DFT results

Calculations on SiCl4 (space group I-43m) with M06-2X yield a strong optical absorption onset E_onset at 10 μm⁻¹ of 10.87 eV, a reflectance (589 nm) of 3.770 %, a real refractive index (589 nm) of 1.482, an optical constant k at λ = 589 nm of 0.000, a real refractive index (193 nm) of 1.564 and an optical constant k at λ = 193 nm of 0.000.